Computed values

(101) face of α-cristobalite (SiO2) bearing 4.9 single silanols (≡Si–OH) per square nanometre, reaction O-AlH2(NEtMe2)* + H2O → O-AlH(OH)(NEtMe2)* + H2 (co-reactant's ligand exchange; following O-H* + AlH3(NEtMe2) → O-AlH2(NEtMe2)* + H2; the grafted Al is bonded to one O of the surface), slab area 1.63 nm² per cell; transition-state theory on rev-vdW-DF2//r²SCAN+rVV10 (remark: r2SCAN+rVV10 missed its lab check on barriers); log10 of the first-order rate constant in s⁻¹ for barrier crossing from the adsorbed state at 300 °C 7.9; log10 of the first-order rate constant in s⁻¹ for barrier crossing from the adsorbed state at 400 °C 8.5
clean Si(001)-(2×1) surface, reaction AlCl3(g) → AlCl2* + Cl* (dissociative adsorption; the two halves go to the two atoms of one dimer) at whichever two nearby dimer atoms give the lowest path (bare Si and bare Si), slab area 2.36 nm² per cell; transition-state theory on r²SCAN+rVV10 (remark: this method missed its lab check on barriers; the saddle may be that of another motion); log10 of the first-order rate constant in s⁻¹ for barrier crossing from the adsorbed state at 400 °C 10.6; log10 of the first-order rate constant in s⁻¹ for barrier crossing from the adsorbed state at 600 °C 11.0; log10 of the first-order rate constant in s⁻¹ for barrier crossing from the adsorbed state at 800 °C 11.2; log10 of the first-order rate constant in s⁻¹ for barrier crossing from the adsorbed state at 1000 °C 11.4
amorphous Si3N4 with 4.3 NH2 and 4.3 NH per nm², etch step (*N)2(*NH)Si(NH2) + HF(g) + NH3(g) → (*N)(*NH)SiF(NH2) + *NH + NH3(g) (HF breaking the Si-N back bond (to *N), with NH3 as the proton's relay), at the Si that starts bonded to N at 1.71, N at 1.71, N at 1.81 and N at 1.85 Å, whose 1.81 Å bond breaks, 1.16 nm² cell; transition-state theory on r²SCAN+rVV10 (remark: this method missed its lab check on barriers; a lower path may exist; a proton is already shared or passed in the adsorbed state; its edge-sharing tetrahedra may be unusually reactive; one patch of a glass that a learned potential made; one site of one small amorphous model; the surface is metastable, as it has a lower form); base-10 logarithm of the first-order rate constant in s⁻¹ for reaction of the adsorbed reactant at 25 °C -21.5; base-10 logarithm of the first-order rate constant in s⁻¹ for reaction of the adsorbed reactant at 250 °C -6.4; base-10 logarithm of the first-order rate constant in s⁻¹ for reaction of the adsorbed reactant at 600 °C 1.7
Ge(111) with each top-layer Ge atom bearing one H, reaction Ge-H* + TiCl4 → Ge-TiCl3* + HCl (ligand exchange on a hydrogen-ended surface), periodic surface cell, 1.25 nm²; transition-state theory on HSE06-D3(BJ)//r²SCAN+rVV10 with a ωB97M-V cluster correction (remark: not checked against measurements); log₁₀ of the first-order rate constant for reaction from the adsorbed state, in s⁻¹, at 300 °C -2.9; log₁₀ of the first-order rate constant for reaction from the adsorbed state, in s⁻¹, at 400 °C -0.6